First-principles data

compound	space group	functional	result
orthorhombic FeNi₂Zn	Pmmm	r2SCAN	imaginary dielectric function ε_2 (interband only) at 3 eV 13; imaginary dielectric function ε_2 (interband only) at 5 eV 6.5
orthorhombic CeIrGe	Pnma	r2SCAN	imaginary dielectric function ε_2 (interband only) at 3 eV 14; imaginary dielectric function ε_2 (interband only) at 5 eV 9.7
orthorhombic Mg₃Cu₂Zn₉	Immm	r2SCAN	imaginary dielectric function ε_2 (interband only) at 3 eV 11; imaginary dielectric function ε_2 (interband only) at 5 eV 2.6
rhombohedral LuAu₃Al₇	R-3c	r2SCAN	imaginary dielectric function ε_2 (interband only) at 0.5 eV 20; imaginary dielectric function ε_2 (interband only) at 0.75 eV 20; imaginary dielectric function ε_2 (interband only) at 1 eV 22; imaginary dielectric function ε_2 (interband only) at 1.25 eV 31; imaginary dielectric function ε_2 (interband only) at 1.5 eV 29; imaginary dielectric function ε_2 (interband only) at 2 eV 34
AuIBr	P-1	r2SCAN+rVV10	imaginary dielectric function ε_2 (interband only) at 3 eV 2.8; imaginary dielectric function ε_2 (interband only) at 5 eV 3.8
Sr2AuGe	P21/m	r2SCAN	imaginary dielectric function ε_2 (interband only) at 0.5 eV 11; imaginary dielectric function ε_2 (interband only) at 0.75 eV 10; imaginary dielectric function ε_2 (interband only) at 1 eV 15; imaginary dielectric function ε_2 (interband only) at 1.25 eV 13; imaginary dielectric function ε_2 (interband only) at 1.5 eV 21; imaginary dielectric function ε_2 (interband only) at 2 eV 14
La2Pt3Zn2	Cmcm	r2SCAN	imaginary dielectric function ε_2 (interband only) at 0.5 eV 69; imaginary dielectric function ε_2 (interband only) at 0.75 eV 44; imaginary dielectric function ε_2 (interband only) at 1 eV 38; imaginary dielectric function ε_2 (interband only) at 1.25 eV 34; imaginary dielectric function ε_2 (interband only) at 1.5 eV 26; imaginary dielectric function ε_2 (interband only) at 2 eV 17
monoclinic Nb₂RhSi₂	C2/m	r2SCAN	imaginary dielectric function ε_2 (interband only) at 0.5 eV 57; imaginary dielectric function ε_2 (interband only) at 0.75 eV 43; imaginary dielectric function ε_2 (interband only) at 1 eV 39; imaginary dielectric function ε_2 (interband only) at 1.25 eV 32; imaginary dielectric function ε_2 (interband only) at 1.5 eV 26; imaginary dielectric function ε_2 (interband only) at 2 eV 26